Calculated properties

[r2SCAN+rVV10] Ac1 Ca1 Cl6 Rb1 [P-31c]: ⟨V_Bader⟩(Rb) = 29.1 Å^3, ⟨V_Bader⟩(Ca) = 13.1 Å^3, ⟨V_Bader⟩(Ac) = 25.0 Å^3, ⟨V_Bader⟩(Cl) = 38.5 Å^3
[r2SCAN+U+rVV10] Br6 Cs1 Mo1 Tl1 [P-31c]: ⟨V_Bader⟩(Cs) = 39.7 Å^3, ⟨V_Bader⟩(Tl) = 25.4 Å^3, ⟨V_Bader⟩(Mo) = 15.1 Å^3, ⟨V_Bader⟩(Br) = 39.3 Å^3
[r²SCAN] Cu6Zn3Ga2 [C2/m]: ⟨V_Bader⟩(Cu) = 12.8 Å^3, ⟨V_Bader⟩(Zn) = 12.8 Å^3, ⟨V_Bader⟩(Ga) = 14.2 Å^3
[r2SCAN+rVV10] Ce2 Cs3 La1 Te6 [C2/m]: ⟨V_Bader⟩(Cs) = 41.1 Å^3, ⟨V_Bader⟩(La) = 24.0 Å^3, ⟨V_Bader⟩(Ce) = 23.3 Å^3, ⟨V_Bader⟩(Te) = 52.2 Å^3